crystal & space group & case & theory & remark & work function [eV] \\
\hline
V3Mo intermetallic & - & slab model of the (100) surface, about 9 Å thick ({100} on the underlying cubic axes) & PBEsol & - & 4.01 \\
Rh5Ni intermetallic & - & slab model of the (110) surface, about 8 Å thick ({100} on the underlying cubic axes) & HISS & - & 5.25 \\
La6CSb2 & - & slab model of the (111) surface, about 12 Å thick (on the ordered crystal's own axes) & PBEsol+SOC & - & 2.91 \\
FeGa2Al6 intermetallic & P-62m & (10-10) face, 12.1 Å film & PBEsol & - & 4.34 \\
MoNi2Cu & P4/mmm & (110) surface, 7.3 Å film & mBEEF & - & 4.50 \\
Ru3CoAl4 intermetallic & I4/mmm & (100) face, 4.2 Å film & r2SCAN & - & 4.70 \\
MgW4Ir5 intermetallic & P4/mmm & (110) face, 7.9 Å film & PBEsol & - & 4.89 \\
Ag3Cu intermetallic & P4/mmm & (110) face, 4.0 Å film & PBEsol & doubtful & 4.60 \\